{"formula": "VW3NiSi7", "sg": "Pmm2", "xc": "r2SCAN meta-GGA", "remark": "doubtful: it includes the strain energy of another functional's geometry", "formation enthalpy [eV atom⁻¹]": 0.1}
{"formula": "La5SeP4", "sg": "R-3m", "xc": "DFT (PBEsol)", "atomic volume [A^3/atom]": 27}
{"formula": "BaCoNi3O8", "sg": "R-3m", "xc": "DFT (PBEsol)", "total magnetic moment per atom [μB/atom]": 0.1}
{"formula": "C9H3F2NO2S", "sg": "C2/c", "xc": "r2SCAN+D4", "electron effective mass [m_e]": 5.94}